Computed values

Q: What does PBEsol give for In2GeSiO7 (space group Cm)?
A: The lattice constant a is 6.600 Å, the lattice constant b is 8.771 Å, the lattice constant c is 4.848 Å, the density is 5.351 g/cm³, the mean distance to the nearest neighbour is 1.764 Å and the β of the conventional cell is 102.0 °.